Computed values

3C-aluminum nitride
functional: GW (G0W0 from PBE)
computed electronic band gap: 4.62 eV
experiment: band gap 5.34 eV (zincblende)

hexagonal TiSi₂C₃ (P6₃mc, No. 186)
functional: r2SCAN
computed electronic band gap: 1.37 eV

monoclinic LaHO₂ (P2₁/m, No. 11)
functional: HSE03
computed electronic band gap: 5.19 eV

trigonal Ga₂NAs (P3m1, No. 156)
functional: AM05
computed electronic band gap: 0.00 eV

rhombohedral NaLiTaNbO₆ (R3, No. 146), 2/2 SL
functional: HSE06@PBE
computed electronic band gap: 5.18 eV

cadmium(II) bromide, two-dimensional (2D) nanosheet, parallel bilayer, Br-on-Cd stacking
functional: HSEsol
computed electronic band gap: 4.21 eV

WSSe, two-dimensional (2D) nanosheet, 180°-twisted bilayer, Se-on-S stacking
functional: LDA (VWN)
computed electronic band gap: 1.09 eV

hexagonal Mg₂AuAgZn₂ (P-6m2, No. 187)
functional: PW91
computed electronic band gap: 0.00 eV

monoclinic HfZrCN (Pm, No. 6), 2/2 SL
functional: PBE
computed electronic band gap: 0.00 eV

trigonal CdHgS₂ (P3m1, No. 156)
functional: HSE03
computed electronic band gap: 1.03 eV

orthorhombic Y₂InN₃ (Immm, No. 71)
functional: PBE
computed electronic band gap: 1.29 eV

GeBi₂Te₄, two-dimensional (2D) nanosheet
functional: HSE06@PBE
computed electronic band gap: 1.40 eV

monoclinic KLaHfTiO₆ (Pm, No. 6), 1/1 SL
functional: optB88-vdW
computed electronic band gap: 2.20 eV

gallium antimonide, two-dimensional (2D) nanosheet, 180°-twisted bilayer, Sb-on-Ga stacking
functional: r2SCAN
computed electronic band gap: 0.00 eV

GeSb₂S₄, two-dimensional (2D) nanosheet
functional: HSE06
computed electronic band gap: 0.47 eV

PdBr2 (C2/c)
functional: PBE+rVV10L
computed electronic band gap: 0.48 eV